Calculated properties

InMg2Pd [F-43m, cubic] by MACE-MPA-0 (machine-learned potential) -> C11 58.22 GPa, C12 68.57 GPa, C44 49.42 GPa
MoReS8W2 [P-6m2, hexagonal], sheared by +4.5% between the [1-100] and [0001] axes by PBE+D3(BJ) -> ⟨dNN⟩ 2.399 Å, shortest S nearest-neighbour distance 2.388 Å, distance from S to its farthest first-shell neighbor 2.411 Å